Calculated properties

| Formula | Method | Remark | Log10 of an upper bound on the high-pressure rate constant in s⁻¹ (400 °C) |
|---|---|---|---|
| gas-phase reaction Zr(iPr)(OMe)3 → Zr(OMe)3 + iPr | a collision-limit estimate on CCSD(T)//PBE0-D3(BJ) | not checked against measurements | -0.5 |